First-principles data

When Pb₃S₂Br₂ (R3̄m) is calculated with r2SCAN+rVV10, the magnetic moment is 0.00 Bohr magnetons per atom. We ran GGA-PBE on the tantalum niobium nickel boride Ta₂NbNi₃B₃ (Amm2) and found that its magnetic moment is 0.00 Bohr magnetons per atom. When the nickel palladium germanide NiPdGe (P6̄2m) is calculated with r²SCAN, the magnetic moment is 0.00 Bohr magnetons per atom. When Li3TaO4 (Pnma) is calculated with HSE, the magnetic moment is 0.00 Bohr magnetons per atom. We ran r2SCAN+rVV10 on CaHg2I2 (P-3m1) and found that its magnetic moment is 0.00 Bohr magnetons per atom. When SnS (P63mc) is calculated with r²SCAN, the magnetic moment is 0.00 Bohr magnetons per atom. When intermetallic ScAuCd (P6̄2m) is calculated with r²SCAN, the magnetic moment is 0.00 Bohr magnetons per atom. When the cesium scandium bromide CsScBr₃ (P6₃/mmc) is calculated with r²SCAN, the magnetic moment is 0.00 Bohr magnetons per atom. We ran r²SCAN on Mo₄CoSiB₂ (I4/mcm) and found that its magnetic moment is 0.28 Bohr magnetons per atom. We ran r2SCAN+rVV10 on the potassium barium arsenide K₄BaAs₂ (Pnma) and found that its magnetic moment is 0.00 Bohr magnetons per atom. When Zr2Ta2WC5 (P63/mmc) is calculated with r²SCAN, the magnetic moment is 0.00 Bohr magnetons per atom. We ran r²SCAN on the barium titanium oxide BaTiO₃ (Cmc2₁) and found that its magnetic moment is 0.00 Bohr magnetons per atom. We ran GGA-PBE on the sodium gold sulfide NaAuS (P4₂/ncm) and found that its magnetic moment is 0.00 Bohr magnetons per atom. When the cesium cadmium aluminum telluride CsCdAlTe₃ (P1) is calculated with r²SCAN, the magnetic moment is 0.00 Bohr magnetons per atom. When the copper indium chromium sulfide CuInCr₄S₈ (F4̄3m) is calculated with r²SCAN, the magnetic moment is 0.00 Bohr magnetons per atom. We ran GGA-PBE on HfGa2 (I41/amd) and found that its magnetic moment is 0.00 Bohr magnetons per atom. When Tl2VF6 (C2/m) is calculated with r2SCAN+U (remark: the magnetic order is undecided), the magnetic moment is 0.11 Bohr magnetons per atom. When the lithium titanium oxide Li₂TiO₃ (Cmc2₁) is calculated with r2SCAN+U, the magnetic moment is 0.00 Bohr magnetons per atom. We ran r2SCAN+rVV10 on the cesium rubidium beryllium oxide CsRbBe₂O₃ (C2/m) and found that its magnetic moment is 0.00 Bohr magnetons per atom. We ran r2SCAN+D4 on PBr3Cl6 (P1) and found that its magnetic moment is 0.00 Bohr magnetons per atom. We ran r²SCAN on intermetallic ScPd₆Al (Fm3̄m) and found that its magnetic moment is 0.00 Bohr magnetons per atom. We ran r2SCAN+rVV10 on the silver scandium selenide AgScSe₂ (R3m) and found that its magnetic moment is 0.00 Bohr magnetons per atom. We ran r²SCAN on intermetallic SrPd₂Sn₂ (P4/nmm) and found that its magnetic moment is 0.00 Bohr magnetons per atom. When Mg2NiRu3Sn2 (Pn-3m) is calculated with r²SCAN, the magnetic moment is 0.05 Bohr magnetons per atom.